Calculations on Sb7(AsF6)F34 in P-1 with HSE06 hybrid DFT yield a calculated fundamental gap including spin–orbit effects of 6.03 eV. With r2SCAN meta-GGA, we obtain for Dy2Nb3Si4 in P21/c a cell volume per atom of 17.9 Å³ per atom. With r2SCAN meta-GGA, we obtain for Dy2FeC4 in Ibam a shear elastic modulus of 70 GPa and an E of 184 GPa. With r2SCAN meta-GGA, we obtain for W15CoRu48 in Fmm2 a shear elastic modulus of 171 GPa and an E of 438 GPa. Calculations on Tl7AgTi8W8O40F8 in Cm with HSEsol yield a calculated fundamental gap including spin–orbit effects of 4.06 eV, a D_calc of 6.53 g cm⁻³ and a signed distance to the hull of all other phases (positive above) of 27 meV atom⁻¹. With r2SCAN+rVV10, we obtain for Cu5Au4Al in P-1 a net spin moment of 0.00 μ_B/atom. With r2SCAN+rVV10, we obtain for ZnBe3Te4 in I-42m a cell volume per atom of 23.7 Å³ per atom. With HSE06 hybrid DFT, we obtain for Mn2CrO4 in C2/c a calculated VBM–CBM gap of 2.80 eV. With r2SCAN+U (on a learned potential's structures, which DFT didn't relax again where its forces were small, with any size correction from that potential's own relaxations), we obtain for Mn3O4 in I41/amd a 3D migration barrier of interstitial H of 0.561 eV. With r2SCANh, we obtain for ZnHfN2 in P3m1 a calculated minimum direct band gap of 3.67 eV, a D_calc of 9.39 g cm⁻³ and a signed distance to the hull of all other phases (positive above) of -73 meV atom⁻¹. With r2SCAN+rVV10, we obtain for Sc2TiN (001) in Immm an E_surf of 1.42 J/m². With r2SCAN meta-GGA, we obtain for the (111) surface of Lu2Zr2O7 in C2/m an ionization potential (IP) of 6.33 eV. With HSE06 with spin-orbit coupling where it matters, averaged at 300 K, over all directions, we obtain for chalcopyrite BeSiAs2 in I-42d a HSE06 mean hole effective mass mh* of 0.38 m₀. With r2SCAN meta-GGA, we obtain for the (01-12) surface of LuFe2Co in R-3m a WF of 3.79 eV. With r2SCAN+rVV10, we obtain for ordered Hg0.25Cd0.75Te in P-43m a cell volume per atom of 34.7 Å³ per atom. With the study of adsorption in HSE06+D4 (starting from r2SCAN's structures), we obtain for the (10-10) surface of Hf6RuSb2 in P-62m a hydrogen adsorption energy E_ads at the HSE06-D4 level of -1.55 eV. Calculations on CuZn2InSe4 in I-42m with the study of doping limits (r2SCAN+rVV10, against HSE06's band edges) yield an n-type doping limit below the CBM of 0.28 eV, a p-type Fermi-level pinning energy above the valence-band maximum of 0.26 eV and a lower of the n-type and p-type doping limits of 0.26 eV. Calculations on U3HfN4 in P2/c with r2SCAN meta-GGA yield a largest atomic magnetic moment of 1.57 μB, a magnetization of 0.55 T, an absolute spin polarisation at the Fermi level of 47 % and a magnetic energy difference ΔE = E_other − EFM (lowest-energy other order) of 5 meV per magnetic atom. Calculations on Gd7YGa8O24 in Cm with r2SCAN meta-GGA yield a calculated VBM–CBM gap of 4.65 eV. Calculations on 3R-NbS2 in R3m (scheme: MBD-FI, parts: layers) with HSE06 without dispersion (on r2SCAN+rVV10's structures) yield a HSE06 exfoliation energy without dispersion correction of -2.1 meV/Å². Calculations on Mn3Ga2O8 (100) in C2/m with r2SCAN+U yield an adsorption energy for NH3 bound to a cationic metal or metalloid centre of -1.56 eV. With r2SCAN+rVV10, we obtain for the (213) surface of chalcopyrite ZnSnAs2 in I-42d (remark: may be polar) an E_surf of 0.94 J/m². Calculations on Ba2HoSbO6 in Fm-3m with HSE06 hybrid DFT (remark: 4f levels left out) yield a calculated minimum direct band gap of 5.72 eV. With r2SCAN meta-GGA, we obtain for V2As4O15 in P21 a formation energy from the elements of -1.59 eV/atom. With r2SCAN meta-GGA, we obtain for xenotime HoPO4 (100) an E_surf of 0.80 J/m². With the study of doping limits (r2SCAN, against HSE06's band edges), we obtain for LiSrP in P63/mmc an n-type doping limit below the CBM of 0.04 eV and a p-type Fermi-level pinning energy above the valence-band maximum of -0.43 eV. With r2SCAN+D4, we obtain for Nb3SeS3 in P63/m a bulk modulus of 88 GPa. Calculations on interstitial Ni in SrMg2O3 in Immm with the study of a defect (r2SCAN, against HSE06's band edges) yield an E_f(defect) at EF = (EV + EC)/2 for the most favorable chemical potentials of 3.07 eV and an interstitial formation energy at mid-gap (elemental reference) of 3.07 eV. With HSE06 hybrid DFT, we obtain for Rb2CeO3 in C2/m a calculated VBM–CBM gap of 4.02 eV. Calculations on the (51-2) surface of AgCdInS3 in Cm with r2SCAN+rVV10 yield an E_surf of 0.57 J/m². Calculations on SrCaSn (010) in Pnma (atoms: as cut, against: InP) with r2SCAN+rVV10 yield a semi-local DFT ionization potential (IP) of 3.59 eV and a χ (semilocal DFT) of 3.07 eV. With r2SCAN meta-GGA, we obtain for niobium dissolved at low concentration in Hf6CN5 in C2/m a solution energy of Nb on the Hf site of -0.85 eV, a Hf-site substitutional solution enthalpy of Nb at solute saturation of 0.14 eV and a misfit volume of substitutional niobium on the hafnium sublattice of -1.4 Å³.